First-principles data

Formula	System	Functional	Remark	Result
regular Al–O bond near the SiO2/Al0.25Ga0.75N interface on the polar faces	0.1 Å into the amorphous SiO2 from interface 1, the metal face, (0001), of Al0.25Ga0.75N against SiO2, total charge 0, reaction: Al-O + H2O → Al-OH + H-O	r2SCAN+rVV10	one path at one site in one model; may include a change elsewhere in the stack; not checked against measurements	forward energy barrier 2.39 eV; activation energy of the reverse reaction 0.15 eV; energy difference between final and initial states, E_f − Ei 2.24 eV
O vacancy near the interface of HfO2/SiO2 on Si(110)	0.5 Å into the amorphous SiO2 from interface 1, the upper (110) face of Si against SiO2, total charge 0, reaction: Si-Si + H2O → Si-OH + H-Si	r2SCAN	one path at one site in one model; more than one step, with one saddle converged; not checked against measurements	forward energy barrier 3.01 eV; activation energy of the reverse reaction 3.67 eV